DFT results

GaN(0001), with OH on three in four of the top Ga atoms and H2O on the rest, after adsorbing 7.6 HCl per nm², 1.05 nm² cell
functional: r²SCAN+rVV10
remark: a rebuilt layer, which a real surface needn't reach; the polar slab has an unscreened field; the starting surface has a lower form
mean Bader charge after the modification (lifted surface O bonded to 1 H of the added atoms): -1.18 e

a rearranged form of amorphous Si3N4 with NH2 and NH, after adsorbing 3.4 HF per nm², 1.16 nm² cell
functional: r²SCAN+rVV10
remark: a rebuilt layer, which a real surface needn't reach; one patch of a glass that a learned potential made; the starting surface has a lower form
mean Bader charge after the modification (surface N bonded to 1 H of the added atoms): -1.91 e